RPBE on rescaled r2SCAN geometries gives interstitial nitrogen in hexagonal HfB2 (P6/mmm) (P_N2 = 1 bar, solid solution only, compounds not considered) (remark: not checked against measurements) a log10 of the solubility in N atoms per host atom (100 °C) of -58.3, a log10 of the solubility in N atoms per host atom (400 °C) of -34.2 and a log10 of the solubility in N atoms per host atom (800 °C) of -23.0.
r2SCAN+rVV10 on rescaled r2SCAN geometries gives interstitial N in Ti5Si3 (P63/mcm) (under 1 bar each of NH3 and H2, if no compound forms) (remark: not checked against measurements; beyond the dilute limit, so only a formal value) a log10 of the solubility in N atoms per host atom (100 °C) of 46.5, a log10 of the solubility in N atoms per host atom (400 °C) of 26.0 and a log10 of the solubility in N atoms per host atom (800 °C) of 16.7.
PBEsol on rescaled r2SCAN geometries gives interstitial nitrogen in hexagonal V2AlC (P63/mmc) (P_N2 = 1 bar, solid solution only, compounds not considered) (remark: not checked against measurements; beyond the dilute limit, so only a formal value) a log10 of the solubility in N atoms per host atom (100 °C) of 5.7, a log10 of the solubility in N atoms per host atom (400 °C) of 0.8 and a log10 of the solubility in N atoms per host atom (800 °C) of -1.4.
PBEsol on rescaled r2SCAN geometries predicts that N bound to a monovacancy in hexagonal Os (P63/mmc) (exposed to N2 gas at 1 bar, equilibrium vacancy population, compound formation suppressed) (remark: not checked against measurements) has a log10 of the solubility in N atoms per host atom (100 °C) of -62.4, a log10 of the solubility in N atoms per host atom (400 °C) of -36.5 and a log10 of the solubility in N atoms per host atom (800 °C) of -24.4.